Simulation summary

SbNS2Cl6 in Immm, 2 GPa / r²SCAN+D3(BJ) / calculated band gap Eg: 1.61 eV
KCaClBr2 in Cmcm / DFT-r2SCAN / bulk modulus B0: 23 GPa
Cs2MgGe in Cmcm / PBEsol+D3(BJ) (remark: doubtful: the gap is so narrow that the bands may be crossed or inverted) / calculated band gap Eg: 0.04 eV
C12H8AgN5S3 in C2 / r²SCAN+D3(BJ) / formation enthalpy: 0.14 eV per atom
rocksalt mercuric oxide in Fm-3m, NaCl-type starting structure / DFT-r2SCAN / formation enthalpy: -0.24 eV per atom [measured: HgO (montroydite (red, orthorhombic), Pnma): formation enthalpy -90.83 kJ/mol, or -0.4707 eV/atom (298.15 K)]
AuAgCu2In2 in P3m1 / revTPSS (remark: doubtful: it includes the strain energy of another functional's geometry) / formation enthalpy: 0.00 eV per atom
Ni8B3C in P422, biaxially strained by +2.4% in the (110) plane, cell otherwise fixed / MS-B86bl / density of states N(E) averaged over approximately EF ± 0.4 eV: 0.643 states/eV per atom
Re2MoSe2Te4 in P3m1 / r²SCAN+rVV10 (remark: doubtful: it includes the strain energy of another functional's geometry) / formation enthalpy: -0.05 eV per atom
Ag3Ni2F7 in I4/mmm, 16 GPa / BEEF-vdW / net magnetic moment μ: 0.33 μB/atom
AuAg in R-3m / BEEF-vdW / volume: 18.5 Å³ per atom
AuSe2Br6 in P-1, 3 GPa / MS-B86bl / density of states N(E) averaged over approximately EF ± 0.2 eV: 0.299 states/eV per atom
In4N2AsSb in P3m1 / MACE-MPA-0 (machine-learned potential) (remark: without LO-TO splitting) / highest-frequency Γ mode without LO–TO splitting: 481 cm^-1
Zr2MnIr2CuAl2 in Fmm2 / MS-PBEl (remark: doubtful: it includes the strain energy of another functional's geometry) / ΔE relative to the P-4m2 ordered structure (100% unlike pairs): 50.93 meV/atom
YScAl2N4 in R3m / DFT-r2SCAN / formation enthalpy: -1.60 eV per atom
Cs2Li2NiPdSe4 in Pmm2 / AM05+U / electron effective mass m*: 0.65 m_0
Ag4Zn5Al in P4/mmm / MACE-MPA-0 (machine-learned potential) / softest optical mode frequency at q = 0 (negative if unstable): 27.78 cm^-1
BaCd2Al in Cmcm / DFT (LDA) / density of states N(E) averaged over approximately EF ± 0.2 eV: 0.597 states/eV per atom
VSi2C3 in Cmc21, ordered, space group Cmc21, 44% unlike pairs / PBEsol+DMFT / largest persistent d-electron local moment in the paramagnet: 0.508 μ_B / largest equal-time local magnetic moment of any d shell: 1.778 μ_B / effective mass enhancement: 1.451
calcium hydride in Fm-3m, (001) biaxial strain, ε = +1% / mBEEF / E(ε) − E(0): 1.196 meV/atom / direction-averaged in-plane stress σip (positive for tension): 1.098 GPa
Pb3S2Te in C2/c / PET-OMat-S (machine-learned potential) / volume: 29.8 Å³ per atom
selenium monosulfide in P1, 6 GPa / MGGAC / electron effective mass m*: 0.84 m_0
Sc3GaSe3S3 in R3 / DFT-HSE06 / formation enthalpy: -1.59 eV per atom
ordered MnCo2Si0.5Ge0.5 in P4/mmm, (001) biaxial strain, ε = +1% / PBEsol+DMFT / largest persistent d-electron local moment in the paramagnet: 3.421 μ_B / largest equal-time local magnetic moment of any d shell: 3.597 μ_B
InV4NiSe8 in F-43m / optB88-vdW / density of states N(E) averaged over approximately EF ± 0.4 eV: 0.481 states/eV per atom / spin polarization around the Fermi energy: -23.47 % / maximum spin magnetic moment on a single atom: 1.257 μ_B